Computed values

Crystal	Symmetry	Case	Method	Remark	E_vac − EF [eV]
Ba₂IrO₄ (001)	I4/mmm, No. 139	19.8 Å thick film	DFT-r2SCAN	-	2.16
Sr₂Ni₃ (100)	Immm, No. 71	8.4 Å thick film	DFT-PBEsol	-	2.84
TaNiB (001)	Cmcm, No. 63	9.1 Å thick film	DFT-r2SCAN	-	4.42
MnNi₅	-	(10-10) film, ~7 Å thick ({11-20} of the parent hexagonal lattice), outermost Ni replaced by Pt	DFT-PBEsol	-	5.40
LaPdIn₄ (110)	Cmcm, No. 63	13.2 Å thick film	DFT-HSE06	-	3.59
CaZnAsCl	-	Te dopant on a Cl site in a sheet, substitution level 1/8	DFT-PBEsol	doubtful	4.98
LaSc2Al3	-	(110) film, about 12 Å thick (on the ordered crystal's own axes), with Zn for the outermost Al	DFT-r2SCAN	-	3.34
Ti₆Pb₂O (101̄0)	P3̄m1, No. 164	20.6 Å thick film	DFT-HSE06	-	4.05